NaCuMnS2 (space group P4/nmm, #129) was studied in r2SCAN, where its net magnetic moment μ equals 0.00 μ_B/atom. Within PBE, monoclinic ReO2 (space group P21/c) is found to have a net magnetic moment μ of 0.00 μ_B/atom. Within r2SCAN, NaBeP (space group Pnma) is found to have a net magnetic moment μ of 0.00 μ_B/atom. Li4Pd (space group I4/m) was studied in r2SCAN, where its net magnetic moment μ equals 0.00 μ_B/atom. Within r²SCAN+rVV10, Sc2CI2 (space group P-3m1, #164) is found to have a net magnetic moment μ of 0.00 μ_B/atom. Within HSE06, LuHfNbO6 (space group Pc, #7) is found to have a net magnetic moment μ of 0.00 μ_B/atom. Within r2SCAN, TiP-type ZrP is found to have a net magnetic moment μ of 0.00 μ_B/atom. Within r2SCAN, CsNpF6 (space group R-3) (remark: the magnetic order is undecided) is found to have a net magnetic moment μ of 0.25 μ_B/atom.